DFT results

Crystal; Symmetry; System; Functional; Remark; Result
BaPbOsO6; P312, No. 149; -; HSE06; -; "calculated widest gap near the Fermi level 1.052 eV; calculated gap between filled and empty levels 1.052 eV"
PbSnRu2O6; R3, No. 146; neutral Va_Ru (site 2 of 2), 30-atom cell; HSE06; doubtful; "net spin moment of the cell 4.873 μB; largest spin moment on one atom 1.452 μB"